Simulation summary

Calculations on an As$_\text{Se}$ center in Zn$_{3}$MgSe$_{4}$ [I$\bar{4}$2m, #121] with r2SCAN, against HSE06's band edges yield a depth of the donor charge transition level from the CBM of 2.53 eV, an acceptor transition level relative to the valence band maximum of 0.96 eV and a depth of the deepest CTL from the closest band edge of 0.96 eV.
With r2SCAN+rVV10, we obtain for C$_{6}$H$_{8}$N$_{4}$S [C2/c, #15] a ΔH$_{f}$ of -0.03 eV atom⁻¹.
Calculations on Ir$_{4}$Ca$_{3}$Ge$_{4}$ [I$\bar{4}$3m, #217] with r2SCAN yield a K$_{0}$ of 132 GPa.
Calculations on Ti$_{3}$SbN [Pm$\bar{3}$m, #221] with r2SCAN yield a ΔH$_{f}$ of -0.98 eV atom⁻¹.
Calculations on Ba6ThO8(2 1 0) [No. 225] with r2SCAN yield a surface energy per unit area of 0.69 J/m^2.
With r2SCAN, we obtain for Ta$_{2}$HfC$_{3}$ [Immm, #71] a ρ$_{calc}$ of 13.87 g/cm³, a decomposition energy ΔE$_{d}$ (compound minus competing phases) of 4 meV/atom, a cohesive energy per atom of 8.36 eV atom⁻¹ and a total density of states (TDOS) at E$_{F}$ of 0.26 per eV per atom.
Calculations on HfScGe$_{4}$ [Amm2, #38] with r2SCAN yield an average volume per atom of 18.1 A^3/atom.
Calculations on a (041)-oriented surface of Bi$_{2}$Ag$_{2}$Ca [Cmcm, #63] with r2SCAN+rVV10 yield a work function of 4.06 eV.